DFT results

* cubic Y2O3, Mo(i): HSE06 (remark: a lower state may be missing; a further charge may be stable; this method missed its lab check) upper limit of the stable charge-state range 6 e, lowest stable charge state q 0.00 e
* ferroelectric orthorhombic ZrO2, Mn(Zr): r²SCAN with HSE06 band edges (remark: a lower state may be missing; a further charge may be stable; a charge may not be stable; the carriers may be the host's own; this method missed its lab check) upper limit of the stable charge-state range 3 e